Calculated properties

compound	symmetry	functional	result
Mg2Nb2Ir3	R-3m, #166	r²SCAN	average QTAIM charge of Mg 1.55 e; average QTAIM charge of Nb 1.44 e; average QTAIM charge of Ir -1.99 e
Sc2Mg2Cu2AgZn	P-4m2, #115	r²SCAN	average QTAIM charge of Sc 1.49 e; average QTAIM charge of Mg 1.54 e; average QTAIM charge of Cu -1.47 e; average QTAIM charge of Ag -1.65 e; average QTAIM charge of Zn -1.47 e
C20H10F2N2O2	P-1, #2	r2SCAN+rVV10	elastic modulus c11 18.1 GPa; elastic modulus c12 11.0 GPa; elastic modulus c13 8.6 GPa; elastic modulus c22 28.7 GPa; elastic modulus c23 16.9 GPa; elastic modulus c33 22.8 GPa
Ba3In2Sn2	Immm, #71	r²SCAN	theoretical SOC-corrected band gap 0.00 eV
SrCaMg4	F-43m	r²SCAN	dip position in the reflection spectrum 440 nm; minimum reflectance of the dip 49 %
Fr4NpO5	I4, #79	r2SCAN+U	magnetic moment 0.10 μ_B/atom
Ba6Ir5O16	Cmce	r²SCAN	bulk modulus B 95.9 GPa
AmTiSbO6	P312, #149	r²SCAN	magnetisation μ0M 0.59 T